We ran r2SCAN0 on Al3Ga3N2P3As in Cm and found that its computed energy band gap is 1.9 eV.

When the (1 0 0) surface plane of In5Ir in No. 140 (slab thickness = 7.1 Å) is calculated with r2SCAN meta-GGA, the density of electronic states g(E) within roughly 0.2 eV on either side of the Fermi level is 0.456 states/eV per atom.

We ran AM05 on a neutral vacancy on the Ti sublattice (V(Ti)) (14-fold site) in Ti4N in No. 65 (supercell size: 30 atoms) and found that its density of electronic states g(E) within roughly 0.4 eV on either side of the Fermi level is 1.010 states/eV per atom.

We ran r2SCAN+rVV10 on a freestanding sheet of ThNI (thorium nitride iodide) and found that its electron affinity is 3.1 eV.

We ran r2SCAN meta-GGA on a Mg atom occupying a Sc lattice site (Mg(Sc)) (15-fold site) in Sc5Si3 in No. 193 (1-in-20 replacement) and found that its density of electronic states g(E) within roughly 0.4 eV on either side of the Fermi level is 0.588 states/eV per atom.

When a Ta atom occupying a Ti lattice site (Ta(Ti)) in Pt4Ti2HfSb4 in No. 121 (1-in-8 replacement) is calculated with BEEF-vdW (remark: doubtful), the computed widest band gap in the vicinity of the Fermi level is 0.763 eV.

When Hf6Ir5Rh in P-1 is calculated with r2SCAN+SOC, the density of electronic states g(E) within roughly 0.4 eV on either side of the Fermi level is 0.440 states/eV per atom.

When a Te atom occupying a P lattice site (Te(P)) in IrZrP in No. 62 (1-in-8 replacement) is calculated with HSE12s, the density of electronic states g(E) within roughly 0.4 eV on either side of the Fermi level is 0.216 states/eV per atom.

When a Ti atom occupying a Ta lattice site (Ti(Ta)) in Ta2Si (ditantalum silicide) in No. 140 (1-in-16 replacement) is calculated with r2SCAN meta-GGA, the a is 6.164 Å, the cell parameter along the c axis is 5.043 Å, the average of the 15 shortest interatomic distances from the doping site is 3.006 Å and the per-atom volume change ΔV/V0 is -0.278 %.

We ran GGA-PBEsol on the (0 0 1) surface plane of AlNiRu in No. 63 (slab thickness = 9.4 Å) and found that its density of electronic states g(E) within roughly 0.2 eV on either side of the Fermi level is 1.060 states/eV per atom.

We ran r2SCAN+D3(BJ) on AlAg3 in No. 15 and found that its density of electronic states g(E) within roughly 0.2 eV on either side of the Fermi level is 0.249 states/eV per atom.

We ran OFR2 on a Cd atom occupying an Ag lattice site (Cd(Ag)) in InAg2Mg in No. 225 (1-in-16 replacement) (remark: doubtful) and found that its density of electronic states g(E) within roughly 0.4 eV on either side of the Fermi level is 0.257 states/eV per atom.

When the (1 0 1) surface plane of ZnAg4Sc5 in No. 123 (slab thickness = 9.9 Å) is calculated with SOGGA, the density of electronic states g(E) within roughly 0.2 eV on either side of the Fermi level is 1.196 states/eV per atom.

When Ga3Zn8Sr3 in No. 2 is calculated with MGGAC, the density of electronic states g(E) within roughly 0.4 eV on either side of the Fermi level is 0.378 states/eV per atom.

We ran HSE06 hybrid DFT on Ti5Pt3 in P-4m2 and found that its density of electronic states g(E) within roughly 0.4 eV on either side of the Fermi level is 0.493 states/eV per atom.

We ran r2SCAN+D3(BJ)-ATM on the (100) surface of CdHg2Se2Te in Cmc21 (19.8 Å film) and found that its electron affinity is 4.8 eV.